{"compound": "(101) surface of α-cristobalite SiO₂ with 4.9 fluorine atoms per square nanometer", "system": "etch step (*O)3SiF + H(g) → (*O)2SiF• + *OH (H• breaking the Si-O back bond, from the O side), 1.63 nm² cell", "method": "transition-state theory on RPBE//r²SCAN+rVV10", "remark": "r2SCAN+rVV10 missed its lab check on barriers; a lower path may exist; semilocal DFT tends to lower or remove radicals' barriers", "log10 reaction rate (s⁻¹ per free site, from gas, 1 Torr, 25 °C)": -22.3, "log10 reaction rate (s⁻¹ per free site, from gas, 1 Torr, 250 °C)": -10.5, "log10 reaction rate (s⁻¹ per free site, from gas, 1 Torr, 600 °C)": -4.2}
{"compound": "HfZrO4", "space_group": "Pc", "system": "N on O's site next to Si on Hf's site, polar orthorhombic phase, Hf and Zr in alternate (001) planes, charge +2, spin 1/2, on the O site with 2 Hf and 2 Zr at a mean 2.19 Å, about C1 symmetry, nucleus: O with 1 N at 1.36 Å, 1 Zr at 2.15 Å and 1 Hf at 2.24 Å, 1.36 Å from the atom with the most spin", "method": "r²SCAN on HSE06 geometries", "oxygen-17 quadrupole coupling constant (QCC) [MHz]": -11.4, "site spin magnetisation (Voronoi-cell integration) [electrons]": 0.202}
{"compound": "amorphous indium zinc oxide with an atomic In:Zn ratio of 2:1", "system": "O atom (bonded to 1 In and 3 Zn at 1.95 to 2.19 Å), defect-free, quenched sample 4", "method": "LAK on r²SCAN geometries", "remark": "such values missed their lab check; a learned potential made the glass", "¹⁷O NMR quadrupolar coupling parameter C_Q [MHz]": 3.14}
{"compound": "MoN", "space_group": "Pnma", "system": "Au in solid solution, rich limits set by the pure elements or spontaneous vacancies, ignoring other compounds", "method": "PBEsol on r²SCAN geometries", "remark": "not checked against measurements; the perfect host can distort, which makes this less sure; this route is in doubt", "Mo-rich equilibrium activation enthalpy of interstitial diffusion, with its most stable site as the zero of energy [eV]": 7.64, "N-rich equilibrium activation enthalpy of interstitial diffusion, with its most stable site as the zero of energy [eV]": 8.71}
{"compound": "beta-N₄Si₃", "space_group": "P6₃/m", "system": "P–Ge complex (P_Si–Ge_Si), net spin 1 μB at charge -2 and 0 μB at charge -3", "method": "HISS", "remark": "it has rearranged away from the named sites; one charge is never the lowest (negative U); the pair isn't bound at some charges; such barriers missed their lab check, and real ones can be far lower", "classical electron capture barrier at charge -2 from the configuration coordinate diagram [eV]": 0.00, "Eb (Marcus), electron capture, q = -2 [eV]": 0.00}
{"compound": "amorphous indium gallium oxide with an atomic In:Ga ratio of 1:1", "system": "Ga atom (bonded to 4 O; to 5 O without the defect; 2.94 Å from the defect) at an O vacancy (charge +2; the missing O was bonded to 1 In and 2 Ga; nearest metals Ga at 1.7 Å, Ga at 1.8 Å, In at 2.1 Å, Ga at 2.9 Å and Ga at 3.2 Å)", "method": "r²SCAN", "remark": "such values missed their lab check; a learned potential made the glass; includes a lasting rearrangement of the glass", "⁷¹Ga quadrupolar coupling constant C_Q [MHz]": 15.2, "η (EFG)": 0.38}
{"compound": "HfN", "space_group": "Fm3̄m", "system": "random substitution of hafnium by molybdenum, 12.0 per 100 lattice sites, or 24% of the Hf sites", "method": "LDA on PBEsol geometries", "N(EF) [states/(eV atom)]": 0.24}
{"compound": "gaseous AlMe2(iPr-amd)", "system": "name: (N,N'-diisopropylacetamidinato)dimethylaluminium", "method": "G0W0@ωB97X-D3(BJ)//ωB97X-D3(BJ)", "remark": "not checked against measurements", "negative of the energy of occupied level 20 relative to vacuum, counted from the highest, degenerate levels grouped [eV]": 19.0, "negative of the energy of occupied level 21 relative to vacuum, counted from the highest, degenerate levels grouped [eV]": 20.4, "negative of the energy of occupied level 22 relative to vacuum, counted from the highest, degenerate levels grouped [eV]": 21.0, "negative of the energy of occupied level 23 relative to vacuum, counted from the highest, degenerate levels grouped [eV]": 22.4, "negative of the energy of occupied level 24 relative to vacuum, counted from the highest, degenerate levels grouped [eV]": 23.7, "negative of the energy of occupied level 25 relative to vacuum, counted from the highest, degenerate levels grouped [eV]": 23.8}
{"compound": "boron atom adsorbed on the Al/Rh termination of RhAl(110)", "system": "1.3 B atoms/nm², most stable site", "method": "rev-vdW-DF2", "ν_min(B) (lowest of 3 modes, fixed host) [1/cm]": 259, "median of the three boron vibration frequencies in the rigid-lattice approximation [1/cm]": 554, "frozen-host frequency of the hardest of the three vibrational modes of the boron atom [1/cm]": 595}
{"compound": "the reaction HCHO* → CH2* + O* on Mo(110) precovered with 8.9 Cl per nm²", "system": "1.12 nm² cell", "method": "rev-vdW-DF2", "remark": "this method missed its lab check on clean surfaces' barriers; the layer rearranges into a higher form than its reference, and a lower one may exist; any barrier to entering the layer is left out", "transition-state energy relative to the gas-phase reactant [eV]": -0.16}
{"compound": "bare CoSi2(111), ending in a Si-Co-Si trilayer", "system": "ordered monolayer of the thiol C12H26S (R-SH → RS* + ½ H2, R = dodecyl), 5.47 molecules per nm², 2 per cell", "method": "BEEF-vdW on rev-vdW-DF2 geometries", "remark": "this kind of calculation missed its lab check; such changes were mostly too negative", "change in work function after coating (Δφ) [eV]": -2.32}
{"compound": "non-crystalline InGaZnO₄ formed by cooling at 3 kelvin per picosecond", "system": "O atom (neighbours Zn at 1.92 Å (which has 4 O), In at 2.07 Å (4 O), In at 2.12 Å (6 O), Zn at 2.16 Å (3 O); 2.67 Å from the defect) at an O vacancy with one H 2.2 Å away (charge -1; as H on metal; the missing O was bonded to 1 In, 1 Ga and 2 Zn; the metals nearest to the vacant site are Ga at 1.7 Å, Zn at 1.8 Å, Zn at 2.3 Å, In at 2.4 Å and Zn at 2.9 Å)", "method": "r²SCAN ΔSCF", "remark": "not checked against measurements; a learned potential made the glass; metals trap two of the electrons, and in HSE06 such forms are almost never as stable as charge +1; without the cell's charged background, about 0.2 eV higher per unit of positive charge", "O 1s core-level binding energy shift relative to the O average in the defect-free film [eV]": -0.08}
{"compound": "Si0.5Ge0.5(100)-(2×1), with one Cl on each dimer atom", "system": "etch step (*Ge)2GeCl2 → the surface without it + GeCl2(g) (GeCl2 leaving; once the site has reacted with 1 HCl), at the Ge that starts bonded to Cl at 2.17, Cl at 2.18, Ge at 2.45 and Ge at 2.46 Å, whose 2.45 Å bond breaks, whose 2.46 Å bond breaks, 1.22 nm² cell", "method": "rev-vdW-DF2//r²SCAN+rVV10", "remark": "r2SCAN+rVV10 missed its lab check on desorption; includes the strain of a crowded layer; one random arrangement of the alloy", "ΔE_rxn (to separated products) [eV]": 1.24, "desorption energy E_des of the volatile product [eV]": 0.52}
{"compound": "Sn substituting for Ru at the Σ3 (111)[1-10] symmetric tilt grain boundary in CsCl-type RuAl", "system": "6.49 solute atoms per nm²", "method": "r²SCAN", "remark": "the solute's site lies off the boundary plane; the solute changed the boundary's structure", "nearest-neighbor Sn-Ru distance (shortest) [angstrom]": 2.62, "nearest-neighbor Sn-Al distance (shortest) [angstrom]": 2.80, "Sn solute Bader net charge [e]": -0.21, "Δδn (normal expansion, relative to clean GB) [angstrom]": 0.91}
{"compound": "polar o-Hf₀.₅Zr₀.₅O₂ with 6.25% of the cations replaced by Sn", "system": "(001) film at 0% biaxial strain, one quasi-random Hf15Zr15Sn2O64 cell, uniform polarization reversal through the tetragonal structure", "method": "GGA-PBEsol", "remark": "not checked against measurements", "polarization reversal barrier [meV per formula unit]": 56.9, "energy offset of the reversed-polarization state from the starting state, without dopant migration [meV per formula unit]": 1.0, "Ps = ΔP/2 along the c axis [μC/cm2]": 52.8}
{"compound": "vacuum-separated ZrO₂ (001) slab containing 6 cation planes and constructed from the non-centrosymmetric orthorhombic structure (space group Pca2_1)", "system": "polar axis c, 1×2 cell, with 2 × (OH⁻ added on the positive face and H⁺ added on the negative face), doped with 2 Ga for Zr and 1 O vacancy per 53 Å² cell, dopants in the outermost cation layer at the polarization's positive face", "method": "PBEsol on r²SCAN+rVV10 geometries", "remark": "not checked against measurements; includes a lasting rearrangement of the host; sensitive to the arrangement of H", "change in the vacuum level difference across the slab relative to the undoped slab (positively polarised face minus negatively polarised face) [eV]": -0.27}
{"compound": "SiHCl3 adsorbed on Si-terminated tetragonal MoSi2(112) precovered with 1.8 C6H6 per nm²", "system": "1.65 nm² cell", "method": "RPBE//rev-vdW-DF2", "remark": "the same calculation in rev-vdW-DF2 missed its lab check on clean surfaces; the clean surface's cell may differ in width", "change in E_ads with respect to the pristine surface (positive = less strongly bound) [eV]": 0.01}
{"compound": "amorphous indium zinc oxide with an atomic In:Zn ratio of 1:1", "system": "In atom (bonded to 5 O at 2.07 to 2.28 Å), defect-free, quenched sample 7", "method": "LAK on r²SCAN geometries", "remark": "such values missed their lab check, which had only other elements; a learned potential made the glass; the sign means little, as η is near 1", "C_Q (e²qQ/h) of ¹¹⁵In [MHz]": 159}
{"compound": "aqueous conversion of [Co(C7H4O3)(H2O)4] (octahedral, quartet, ligand bound by 1 carboxyl O and 1 phenolic O) to [Co(C7H4O3)(H2O)3] (trigonal bipyramidal, quartet, ligand bound by 1 carboxyl O and 1 phenolic O)", "system": "balanced by liquid water; ligand, in any protonation state: salicylate", "method": "LC-ωPBE-D3(BJ)/SMD//B3LYP-D4 with no outer waters", "remark": "not checked against measurements", "ΔG⦵ at 25 °C [kJ mol⁻¹]": 3.5}
{"compound": "Sc(Me-amd)3 adsorbed on Al/Sc-terminated Al3Sc(111) precovered with 6.9 CH3 per nm²", "system": "2.03 nm² cell, Me-amd: N,N'-dimethylacetamidinate", "method": "rev-vdW-DF2", "remark": "a rough estimate, and no saddle; the path's top lies elsewhere", "energy required to push the molecule through the adsorbed layer, relative to the gas [eV]": 1.11}
{"compound": "4H-CSi", "system": "F–B complex (Fᵢ–B_C), 4H polytype, charge -1, spin 1/2, on the quasi-cubic site of C, about Cs symmetry, nucleus: B with 4 Si at 1.91 to 2.03 Å and 1 F at 2.14 Å, part of the defect and with the most spin", "method": "HSE", "remark": "this charge is never the stable one; in a test radical the isotropic part was over 25% off the all-electron value", "a_iso(¹¹B) [MHz]": 28.2, "A_dip(¹¹B) (A∥ = A_iso + 2A_dip) [MHz]": 30.1}
{"compound": "Si(100)-(2×1), with one H on each dimer atom", "system": "reaction Si-H* + SiH3Me → Si-SiH2Me* + H2 (ligand exchange on a hydrogen-ended surface), 1.18 nm² cell", "method": "rev-vdW-DF2//r²SCAN+rVV10", "remark": "not checked against measurements; a lower path may exist; a state may be no true minimum", "E(TS) − E(adsorbed products) [eV]": 2.41}
{"compound": "supported Zn_6 cluster on a graphene sheet", "system": "unreacted with the surface", "method": "r²SCAN+rVV10", "remark": "this method missed its lab check; a larger cell may hold a lower, longer shape", "total energy difference, heaped or upright configuration minus flat-lying configuration [eV]": -0.22}
{"compound": "bare anatase TiO2(101)", "system": "ordered monolayer of C6H6O (R-OH → RO* + H*, R = phenyl, H* on a surface anion), 3.45 molecules per nm², 2 per cell", "method": "rev-vdW-DF2", "remark": "this kind of calculation missed its lab check; such changes were mostly too negative", "work function change upon coating (vacuum level shift, no band bending) [eV]": -1.16}